| Formula | Symmetry | Method | Remark | net magnetization [Bohr magnetons per atom] |
|---|---|---|---|---|
| dehydrated hemimorphite (H2O9Si2Zn4) | - | r2SCAN | - | 0.00 |
| NTe3Y3 | P21/c | r2SCAN+rVV10 | - | 0.00 |
| O9V4Zn2 | C2/c | r2SCAN+U | the magnetic order is undecided | 0.00 |
| AgFSSr | P4/nmm | r2SCAN | - | 0.00 |
| Ca4Se5Y | I4/mmm | r2SCAN | - | 0.00 |
| HO2Y | P21/m | r2SCAN | - | 0.00 |
| GeO4V | I41md | r2SCAN+U | - | 0.00 |
| AlBMn | Cmcm | r2SCAN | - | 0.00 |